O vacancy close to the interface of a HfO2/SiO2 gate stack on Si0.75Ge0.25(001) biaxially strained to match Si, 2.6 Å into the amorphous SiO2 from interface 1, the upper (001) face of Si0.75Ge0.25 against SiO2, total charge 0, reaction: among the atoms of Si-Si + H2O, a step that breaks Si-H and O-H and forms Si-H and O-H / HSE06 (remark: one path at one site in one model; a more direct path may be much lower; not checked against measurements) / transition-state energy, ETS, with the bare neutral site and H2O in the gas phase as the energy zero: 0.31 eV
a-GaZnO (Ga:Zn = 1:1), O atom (bonded to 1 Ga and 3 Zn; to 1 Ga and 2 Zn without the defect; 3.09 Å from the defect) at interstitial H (charge -1; as H on metal; nearest metals Zn at 1.7 Å, Ga at 1.8 Å, Zn at 3.1 Å, Zn at 3.2 Å and Ga at 3.2 Å) / HSE06 on r²SCAN geometries (remark: such values missed their lab check; a learned potential made the glass; usually not the lowest form at this charge) / ¹⁷O C_Q: -4.02 MHz
initially bare Al(110), then modified (added O: 2.2 per nm²), recoil ejection of Al from the surface, kick along the outward normal to the Al atom, which has 6 Al-Al and 2 Al-O bonds to the surface and lies 1.29 Å below the highest atom, 0.90 nm² cell at 0 K / r²SCAN / average Al–Al bond distance to the substrate before the kick: 2.78 Å / mean length of its Al-O bonds to the surface before the kick: 1.89 Å / initial Bader charge of the Al recoil atom: 1.41 e / pre-recoil average Bader net charge of the aluminum atoms bonded to it: 0.33 e / pre-recoil average Bader net charge of the oxygen atoms bonded to it: -1.77 e
loss of one H atom from adsorbed CH2CC(O)O to the Ir(100) surface, leaving CHCC(O)O* and H* / harmonic transition-state theory on rev-vdW-DF2 (remark: this method missed its lab check on barriers) / log10(k1/s⁻¹), forward step, T = 200 °C: 9.7 / log10(k1/s⁻¹), forward step, T = 300 °C: 10.3 / log10(k1/s⁻¹), forward step, T = 400 °C: 10.8 / log10 of the backward rate constant in site⁻¹ s⁻¹ at 300 °C and unit coverages: 7.4
monoclinic gallium(III) oxide, defect pair of a Ti dopant on a Ga site and H at an interstitial site, at the Ga site with 6 O neighbors (average distance 2.00 Å), spin moment 0 μB in the +2 charge state and 1 μB in the +1 charge state, with the +1 charge state in a metastable structure / r²SCAN (remark: the pair isn't bound at some charges; the host also self-traps holes; such values missed their lab check) / emission bandwidth at 0 K for hole capture by a center of charge +1: 0.56 eV
aluminum nitride, defect pair of a Hf dopant on an Al site and a N self-interstitial, charge 0, atom: N with 1 N at 1.49 Å, 2 Al at 1.78 to 1.90 Å and 1 Hf at 2.06 Å, part of the defect / r²SCAN / net Bader charge on N in the ground state: -1.44 e / Bader charge difference Δq of N (defective minus pristine crystal): 0.96 e
cubic yttria, defect pair of a Hf dopant on an Y site and an O vacancy, charge 0, spin 1/2, on the Y site with 6 O at a mean 2.28 Å, about C1 symmetry, nucleus: O with 4 Y at 2.23 to 2.31 Å, 2.31 Å from the atom with the most spin / r²SCAN on HSE06 geometries / ¹⁷O CQ: -1.16 MHz / N↑ − N↓ in the atom's Voronoi cell: 0.060 electrons
CH3C(C)C(C)CH2 adsorbed on RuAl(110) exposing both Al and Ru atoms / RPBE//rev-vdW-DF2 (remark: the same calculation in rev-vdW-DF2 missed its lab check) / ΔEf [CH4(g)/H2(g) reference]: 7.85 eV